Calculated properties

| crystal | space group | system | method | remark | interatomic distance of the most elongated Fe-Al neighbor pair at 0% applied shear strain [Å] | interatomic distance of the most elongated Fe-Al neighbor pair at 1.4% applied shear strain [Å] | interatomic distance of the most elongated Fe-Al neighbor pair at 3.5% applied shear strain [Å] | interatomic distance of the most elongated Fe-Al neighbor pair at 7% applied shear strain [Å] | interatomic distance of the most elongated Fe-Al neighbor pair at 10.5% applied shear strain [Å] | interatomic distance of the most elongated Fe-Al neighbor pair at 14% applied shear strain [Å] |
|---|---|---|---|---|---|---|---|---|---|---|
| FeAl (iron monoaluminide) | Pm-3m, no. 221 | under (110)[001] shear, all other stress components relaxed | r2SCAN | a lower, probably false magnetic state was set aside; run without spin, though a magnetic state lies lower at the highest stress | 2.459 | 2.476 | 2.503 | 2.552 | 2.605 | 2.663 |